Q: What does GFN1-xTB (tight binding) give for tetragonal HfTi₃O₈ (P4̄m2) ((100) plane strained biaxially by +0.5%)?
A: The atomic volume is 10.8 Å3/atom.

Q: What does CHGNet 0.3.0 (machine-learned potential) give for Mg2SSe (P-4m2) (-0.5% uniaxial strain along [110])?
A: The atomic volume is 25.1 Å3/atom.

Q: What does PET-OMat-S (machine-learned potential) give for orthorhombic Zr₃SiO₄ (Imm2)?
A: The atomic volume is 12.7 Å3/atom.

Task: estimate the r²SCAN result for hexagonal Y₂InGaO₆ (P6̄m2) (+2% uniaxial deformation along [112̄0]).
Answer: atomic volume 13.4 Å3/atom

Q: What does PBE+D3(BJ) give for ScTaSb2Cl2 (P2/m)?
A: The atomic volume is 23.0 Å3/atom.

Task: estimate the PBEsol+U result for BaCaTi2O6 (Fm-3m).
Answer: atomic volume 12.1 Å3/atom

Task: estimate the GGA-PBEsol result for Li6CdIn5 (P3m1) (-2.4% biaxial strain in the (0001) plane).
Answer: atomic volume 18.1 Å3/atom

Q: What does GGA-PBE give for Zn6B2C3O3 (Pmm2) (at 12 GPa)?
A: The atomic volume is 10.2 Å3/atom.

Q: What does GGA-PBE give for trigonal Sc₃Ge₂Cl (P3̄m1)?
A: The atomic volume is 21.6 Å3/atom.

Task: estimate the r²SCAN result for PdPt3 (Pm-3m).
Answer: atomic volume 15.2 Å3/atom

Q: What does Stillinger-Weber (force field) give for cubic Cd₄S₃Se (P4̄3m) (+1% uniaxial deformation along [110])?
A: The atomic volume is 25.7 Å3/atom.

Task: estimate the DFT-LDA result for cubic RuGe (Pm3̄m) (-1.2% uniaxial deformation along [001]).
Answer: atomic volume 13.1 Å3/atom

Q: What does PET-OMAD-S+D3(BJ) (machine-learned potential) give for monoclinic Ga₂SbBr (Cm)?
A: The atomic volume is 25.6 Å3/atom.

Q: What does GGA-PBEsol give for orthorhombic MnCoPdNi (Pmm2)?
A: The atomic volume is 12.2 Å3/atom.

Task: estimate the GFN1-xTB (tight binding) result for monoclinic Ga₃AlNAs₃ (Cm).
Answer: atomic volume 20.3 Å3/atom

Q: What does r²SCAN give for tetragonal GeBi₂Se₂Te₂ (I4̄m2)?
A: The atomic volume is 31.2 Å3/atom.